Simulation summary

| Compound | Space group | Theory | Volume [Å³ per atom] |
|---|---|---|---|
| Hf5CuSn3 | P63/mcm | SevenNet-0 (machine-learned potential) | 20.6 |